crystal & space group & system & method & remark & result & expt. \\
\hline
Ti8O15 & P-1 & - & DFT-HSE06 & - & density of states within about 0.4 eV of the Fermi level 0.046 states/eV per atom; spin polarisation near the Fermi level 72.53 %; largest spin moment on one atom 0.617 μB & - \\
Cd$_{3}$HgTe$_{4}$ & No. 121 & - & DFT-PBEsol & - & calculated widest gap near the Fermi level 0.265 eV; calculated gap between filled and empty levels 0.265 eV & Cd0.75Hg0.25Te (alloy, F-43m): optical gap 1.03 eV (film, electrodeposited, annealed at 300 C, optical absorption) \\
Ba$_{4}$GaTaO$_{8}$ & No. 65 & Rb incorporated on the Ba sublattice (site 1 of 2), 12.5% Rb & HISS & - & calculated widest gap near the Fermi level 3.019 eV; calculated gap between filled and empty levels 2.577 eV; net spin moment of the cell 1 μB; largest spin moment on one atom 0.833 μB & - \\
SrLaAgIn & F-43m & - & DFT-PBEsol & - & bulk modulus 44 GPa & - \\
Ga$_{2}$SSe$_{2}$ & No. 8 & (010)-oriented surface, 9.4 Å film & HSE12s & - & ionization energy 6.43 eV & - \\
SrGa$_{2}$Al & No. 62 & (001)-oriented surface, 11.4 Å film & DFT-HSE06 & - & calculated band gap 0.00 eV & - \\
Nb$_{5}$BSi$_{3}$ & No. 193 & Ga incorporated on the B sublattice, 1 in 4 & DFT-r2SCAN & - & lattice constant a 7.679 Å; lattice constant c 5.301 Å; mean distance from the doped site to its 6 nearest neighbours 2.500 Å; change in volume per atom 1.885 % & - \\
Mg$_{3}$ZnO$_{4}$ & No. 15 & neutral Mg vacancy (site 1 of 2), 32-atom cell & DFT-r2SCAN & - & mean outward shift of the defect site's first shell of neighbours 0.133 Å; largest shift of a host atom 0.140 Å & - \\
RuCoGa$_{2}$ & No. 225 & (110)-oriented surface, 6.2 Å film & r2SCAN+rVV10 & doubtful & net magnetic moment 0.31 μB/atom & - \\
AgCu$_{5}$Zn$_{4}$ & No. 123 & (110)-oriented surface, 4.2 Å film & DFT-r2SCAN & doubtful: the cells may differ in a second way, such as a distortion that only some of them made, so their differences needn't come from the stated change & mean distance to the nearest neighbour 2.496 Å; distance between the film's outermost nuclei 2.631 Å; shortest distance between two atoms 2.454 Å & - \\
Ga$_{6}$Al$_{2}$P$_{3}$As$_{5}$ & No. 6 & - & DD-RSH-CAM & - & calculated widest gap near the Fermi level 1.941 eV; calculated gap between filled and empty levels 1.941 eV & - \\
Sr$_{2}$AuIn$_{6}$ & No. 147 & neutral Sr vacancy, 27-atom cell & WC & - & density of states within about 0.4 eV of the Fermi level 0.494 states/eV per atom & - \\
ReGaSi & No. 129 & Sn incorporated on the Ga sublattice, 1 in 16 & DFT-HSE06 & - & calculated widest gap near the Fermi level 0.591 eV; calculated gap between filled and empty levels 0.000 eV & - \\
PrRuGe & No. 129 & (100)-oriented surface, 4.2 Å film & DFT-PBEsol & - & surface energy 1.37 J/m2 & - \\
Nb$_{5}$Te & No. 65 & - & DFT-PBEsol & - & density of states within about 0.4 eV of the Fermi level 0.800 states/eV per atom & - \\
Sn2GeS2Se4 & P3m1 & Bi substituting for Sn (next to 3 S and 3 Se), 1 in 8 & HSE06+D3(BJ) & - & calculated gap between filled and empty levels 0.000 eV & - \\